DFT results

TaVN2 (P-3m1) was studied in MACE-MPA-0 (machine-learned potential), where its second-order elastic constant C44 equals 104.6 GPa, its isotropic Poisson ratio (VRH) equals 0.322, its longitudinal sound speed in the polycrystalline material equals 6.661 km/s, its isotropic aggregate VS equals 3.417 km/s and its θD^el equals 529.7 K.

ScZn3AlO6 (R3m) was studied in SevenNet-0 (machine-learned potential), where its second-order elastic constant C44 equals 44.73 GPa, its isotropic Poisson ratio (VRH) equals 0.347, its longitudinal sound speed in the polycrystalline material equals 6.863 km/s, its isotropic aggregate VS equals 3.321 km/s and its θD^el equals 490.3 K.

Hg3Zn3SSe5 (P3m1) (on the lattice of Hg3Cd3SSe5) was studied in PET-MAD-S 1.6 (machine-learned potential), where its second-order elastic constant C44 equals 18.14 GPa, its isotropic Poisson ratio (VRH) equals 0.235, its longitudinal sound speed in the polycrystalline material equals 3.115 km/s, its isotropic aggregate VS equals 1.833 km/s and its θD^el equals 197.6 K.

Hf2CSe (P63/mmc) was studied in PET-MAD-S 1.6 (machine-learned potential), where its second-order elastic constant C44 equals 134.5 GPa, its isotropic Poisson ratio (VRH) equals 0.190, its longitudinal sound speed in the polycrystalline material equals 5.169 km/s, its isotropic aggregate VS equals 3.199 km/s and its θD^el equals 418.8 K.

ordered Mg₀.₅Zn₀.₅In (R3̄m, rhombohedral) was studied in PET-MAD-S 1.6 (machine-learned potential), where its second-order elastic constant C44 equals 18.33 GPa, its isotropic Poisson ratio (VRH) equals 0.356, its longitudinal sound speed in the polycrystalline material equals 3.283 km/s, its isotropic aggregate VS equals 1.552 km/s and its θD^el equals 186.6 K.

Within MACE-MPA-0 (machine-learned potential), Co₃Ni₅ (P4/mmm, tetragonal) is found to have a second-order elastic constant C44 of 141.2 GPa, an isotropic Poisson ratio (VRH) of 0.286, a longitudinal sound speed in the polycrystalline material of 6.413 km/s, an isotropic aggregate VS of 3.510 km/s and a θD^el of 524.7 K.

Zr3Ta3In2 (I4mm) (on the lattice of Ta3Nb3In2) was studied in MACE-MPA-0 (machine-learned potential), where its second-order elastic constant C44 equals 84.86 GPa, its isotropic Poisson ratio (VRH) equals 0.391, its longitudinal sound speed in the polycrystalline material equals 4.765 km/s, its isotropic aggregate VS equals 2.014 km/s and its θD^el equals 254.2 K.

Within PET-OMAD-S (machine-learned potential), Ag₂Sn₃ (P6₃/mmc, hexagonal) is found to have a second-order elastic constant C44 of 15.06 GPa, an isotropic Poisson ratio (VRH) of 0.399, a longitudinal sound speed in the polycrystalline material of 3.160 km/s, an isotropic aggregate VS of 1.293 km/s and a θD^el of 151.8 K.

Within MACE-MPA-0 (machine-learned potential), NaInAsH (P6₃mc, hexagonal) is found to have a second-order elastic constant C44 of 11.50 GPa, an isotropic Poisson ratio (VRH) of 0.255, a longitudinal sound speed in the polycrystalline material of 3.283 km/s, an isotropic aggregate VS of 1.884 km/s and a θD^el of 222.3 K.

Within PET-OMat-S (machine-learned potential), LaNi₂GeSb (P4/nmm, tetragonal) is found to have a second-order elastic constant C44 of 21.43 GPa, an isotropic Poisson ratio (VRH) of 0.354, a longitudinal sound speed in the polycrystalline material of 4.297 km/s, an isotropic aggregate VS of 2.042 km/s and a θD^el of 257.3 K.

Within PET-OMat-S (machine-learned potential), Ce₂AsCl₂I (P4mm, tetragonal) is found to have a second-order elastic constant C44 of 8.43 GPa, an isotropic Poisson ratio (VRH) of 0.341, a longitudinal sound speed in the polycrystalline material of 3.468 km/s, an isotropic aggregate VS of 1.705 km/s and a θD^el of 190.4 K.

Within SevenNet-0 (machine-learned potential), Mg4RhCd2Ag (R-3m) is found to have a second-order elastic constant C44 of 7.32 GPa, an isotropic Poisson ratio (VRH) of 0.438, a longitudinal sound speed in the polycrystalline material of 3.522 km/s, an isotropic aggregate VS of 1.169 km/s and a θD^el of 148.9 K.